First-principles data

formula, symmetry, functional, remark, magnetic moment [μB per atom]
V2Pd3Se8, #55, DFT-r2SCAN, -, 0.00
VSn2O6, #60, r2SCAN+U+rVV10, the magnetic order is undecided, 0.11
MoBiO3, #2, r2SCAN+rVV10, -, 0.00
MnY4N5, #12, r2SCAN+U, -, 0.00